At the PBE level, a two-dimensional structure of BiSbSeTe2 (+0.8% uniaxial strain in its plane, at right angles to a shortest lattice vector) shows an energy relative to the unstrained structure of 0.366 meV atom⁻¹ and a 2D uniaxial stress σ (positive in tension) of 0.462 N/m. At the rigid-ion Morse (force field) level, tetragonal Sr3Ti2SnO9 in P4/mmm, no. 123 (+1.2% uniaxial strain along [100]) shows an energy relative to the unstrained structure of 1.083 meV atom⁻¹ and a stress along the uniaxial loading direction (positive for tension) of 2.276 GPa. According to PW91, antiperovskite Ca3SbN (+2% uniaxial strain along [110], other dimensions held) has an energy relative to the unstrained structure of 3.219 meV atom⁻¹ and a stress along the uniaxial loading direction (positive for tension) of 2.353 GPa. At the MACE-MPA-0 (machine-learned potential) level, orthorhombic Sr2SnS4 in Ama2, no. 40 (-1.2% biaxial strain in the (010) plane) shows an energy relative to the unstrained structure of 1.900 meV atom⁻¹ and an average in-plane stress (tensile positive) of -0.937 GPa. According to MACE-MPA-0 (machine-learned potential), ZrTi3O8 in C222 (+2% uniaxial strain along [001]) has an energy relative to the unstrained structure of 2.627 meV atom⁻¹ and a stress along the uniaxial loading direction (positive for tension) of 3.345 GPa. According to SevenNet-0 (machine-learned potential), RuCo2NiSi8 in R3m (-4.5% uniaxial strain along [11-20]) has an energy relative to the unstrained structure of 2.025 meV atom⁻¹ and a stress along the uniaxial loading direction (positive for tension) of -0.944 GPa. At the MACE-MPA-0 (machine-learned potential) level, rhombohedral Zr6NbN7 in R-3m, no. 166 (-1.5% biaxial strain in the (0001) plane, other dimensions held) shows an energy relative to the unstrained structure of 10.23 meV atom⁻¹ and an average in-plane stress (tensile positive) of -9.452 GPa. According to PBEsol, tetragonal Pb2TiSnO6 in P4mm, no. 99 (-1% biaxial strain in the (001) plane) has an energy relative to the unstrained structure of 1.436 meV atom⁻¹ and an average in-plane stress (tensile positive) of -1.523 GPa. At the PBEsol level, GeSiO4 in Cmmm (-1.2% uniaxial strain along [100]) shows an energy relative to the unstrained structure of 1.981 meV atom⁻¹ and a stress along the uniaxial loading direction (positive for tension) of -6.103 GPa. According to SevenNet-l3i5 (machine-learned potential), monoclinic Al3PAsSb in Cm, no. 8 (+4.5% biaxial strain in the (001) plane, other dimensions held) has an energy relative to the unstrained structure of 40.25 meV atom⁻¹ and an average in-plane stress (tensile positive) of 5.247 GPa. According to PBE, a two-dimensional structure of HfS2 (+2% uniaxial strain along a shortest lattice vector) has an energy relative to the unstrained structure of 3.381 meV atom⁻¹ and a 2D uniaxial stress σ (positive in tension) of 1.464 N/m. According to MACE-MPA-0 (machine-learned potential), tetragonal TiCrN2 in P4/mmm, no. 123 (-1.2% biaxial strain in the (110) plane) has an energy relative to the unstrained structure of 3.794 meV atom⁻¹ and an average in-plane stress (tensile positive) of -6.083 GPa. According to rigid-ion Morse (force field), orthorhombic Ca2SrTi3O9 in Amm2, no. 38 (-3% uniaxial strain along [100]) (remark: doubtful) has an energy relative to the unstrained structure of 7.324 meV atom⁻¹ and a stress along the uniaxial loading direction (positive for tension) of -6.936 GPa. According to PBE+D3(BJ), rhombohedral ordered InSe0.5S0.5 in R3m, no. 160 (+1.5% biaxial strain in the (0001) plane) has an energy relative to the unstrained structure of 2.898 meV atom⁻¹ and an average in-plane stress (tensile positive) of 1.115 GPa. According to PET-OMAD-S (machine-learned potential), monoclinic ZrTi2NbSi8 in Pm, no. 6 (+1% uniaxial strain along [100]) has an energy relative to the unstrained structure of 0.774 meV atom⁻¹ and a stress along the uniaxial loading direction (positive for tension) of 1.690 GPa. At the LDA level, tetragonal ordered Al0.75In0.25 in I4/mmm, no. 139 (-1% biaxial strain in the (001) plane) (remark: doubtful: the k-mesh, or the interpolation on it, may be too coarse) shows an energy relative to the unstrained structure of 0.732 meV atom⁻¹ and an average in-plane stress (tensile positive) of -0.667 GPa. At the MACE-MPA-0 (machine-learned potential) level, monoclinic Y4BiAsO4 in C2/m, no. 12 (-4.5% uniaxial strain along [010], other dimensions held) shows an energy relative to the unstrained structure of 17.31 meV atom⁻¹ and a stress along the uniaxial loading direction (positive for tension) of -6.402 GPa. At the PBE level, rhombohedral Zr3Te2S in R32, no. 155 (+1.6% biaxial strain in the (0001) plane) shows an energy relative to the unstrained structure of 4.627 meV atom⁻¹ and an average in-plane stress (tensile positive) of 2.264 GPa. At the WC level, rhombohedral Li8PbO6 in R-3, no. 148 (+1.6% uniaxial strain along [0001]) shows an energy relative to the unstrained structure of 0.947 meV atom⁻¹ and a stress along the uniaxial loading direction (positive for tension) of 2.057 GPa. According to SevenNet-0 (machine-learned potential), CuAu-ordered GaP0.5As0.5 (-2% biaxial strain in the (001) plane) has an energy relative to the unstrained structure of 5.187 meV atom⁻¹ and an average in-plane stress (tensile positive) of -1.883 GPa. At the LDA level, trigonal CdCuO2 in P3m1, no. 156 (+2.4% uniaxial strain along [0001]) (remark: doubtful) shows an energy relative to the unstrained structure of 2.772 meV atom⁻¹ and a stress along the uniaxial loading direction (positive for tension) of 3.031 GPa. According to PET-OMAD-S (machine-learned potential), cubic ordered BaZr0.5Ti0.5O3 in Fm-3m, no. 225 (+3% uniaxial strain along [001]) has an energy relative to the unstrained structure of 8.689 meV atom⁻¹ and a stress along the uniaxial loading direction (positive for tension) of 6.638 GPa. At the PET-OMat-S (machine-learned potential) level, Rb4NCl in C2/m (-1.2% biaxial strain in the (001) plane) (remark: doubtful: it relaxed to a cell whose proportions differ from the given one's by over 8%) shows an energy relative to the unstrained structure of 0.271 meV atom⁻¹ and an average in-plane stress (tensile positive) of -0.065 GPa. According to MACE-MPA-0 (machine-learned potential), rhombohedral Ti2Zr2MoC5 in R3m, no. 160 (+1.5% biaxial strain in the (0001) plane) has an energy relative to the unstrained structure of 7.463 meV atom⁻¹ and an average in-plane stress (tensile positive) of 6.902 GPa. At the LDA level, monoclinic PdNi3SiGe3 in Pm, no. 6 (+3.6% uniaxial strain along [100]) (remark: doubtful) shows an energy relative to the unstrained structure of 7.620 meV atom⁻¹. According to SevenNet-l3i5 (machine-learned potential), novgorodovaite (CaCH2O3Cl) (+1% biaxial strain in the (001) plane) has an energy relative to the unstrained structure of 0.866 meV atom⁻¹ and an average in-plane stress (tensile positive) of 1.131 GPa. At the GFN1-xTB (tight binding) level, monoclinic ordered InP0.6As0.4 in Cm, no. 8 (-1.5% uniaxial strain along [001], other dimensions held) shows an energy relative to the unstrained structure of 1.867 meV atom⁻¹ and a stress along the uniaxial loading direction (positive for tension) of -1.482 GPa. According to PBE, Li2TaNbO6 in R3 (+4.5% biaxial strain in the (0001) plane, other dimensions held) has an energy relative to the unstrained structure of 41.98 meV atom⁻¹ and an average in-plane stress (tensile positive) of 11.79 GPa. According to MACE-MPA-0 (machine-learned potential), Zr2Ti2NbN5 in Immm (+1.5% biaxial strain in the (100) plane) has an energy relative to the unstrained structure of 6.346 meV atom⁻¹ and an average in-plane stress (tensile positive) of 6.063 GPa. At the MACE-MPA-0 (machine-learned potential) level, tetragonal GaSe in I4/mcm, no. 140 (-1.2% uniaxial strain along [110]) shows an energy relative to the unstrained structure of 0.542 meV atom⁻¹ and a stress along the uniaxial loading direction (positive for tension) of -0.601 GPa. At the PBEsol level, tetragonal Ba2TiSnO6 in P4/mmm, no. 123 (-2% biaxial strain in the (110) plane) shows an energy relative to the unstrained structure of 12.16 meV atom⁻¹ and an average in-plane stress (tensile positive) of -7.344 GPa. According to PET-OMat-S (machine-learned potential), cubic LaPbAlNbO6 in F-43m, no. 216 (+2% biaxial strain in the (111) plane, other dimensions held) has an energy relative to the unstrained structure of 8.371 meV atom⁻¹ and an average in-plane stress (tensile positive) of 5.160 GPa.